Simulation summary

PBEsol predicts that Pt7Pb [Fm-3m] has a density of states N(E) averaged over approximately EF ± 0.2 eV of 1.143 states/eV per atom, a shear modulus (VRH average) of 51.63 GPa, a Young's modulus E in the Hill approximation of 144.6 GPa, an elastic stiffness c11 of 295.0 GPa, an elastic stiffness c12 of 213.9 GPa and an elastic stiffness c44 of 60.69 GPa.